First-principles data

Task: estimate the GFN1-xTB (tight binding) result for a substitutional Cl impurity at the S site (Cl_S) (site 4 of 7) in ordered W0.5Mo0.5S1.75Se0.25 in Cm, No. 8 (on 1 of 14 sublattice sites).
Answer: computed largest energy gap near the Fermi level 0.330 eV and computed occupied-unoccupied gap 0.000 eV

Task: estimate the DFT (PBE) result for a neutral Ni monovacancy (V_Ni) in Zr2Ni in I4/mcm, No. 140 (supercell of 24 atoms, under nickel-rich conditions) (remark: doubtful: it includes the strain energy of another functional's geometry).
Answer: formation energy 1.7 eV